Simulation summary

Q: What does WC give for monoclinic Mg<sub>5</sub>ZnO<sub>6</sub> (C2/m)?
A: The theoretical lowest direct bandgap is 3.610 eV.

Task: estimate the SCAN result for TaNbO5 (P21/m) (-3.6% uniaxial strain along [010]).
Answer: theoretical lowest direct bandgap 3.221 eV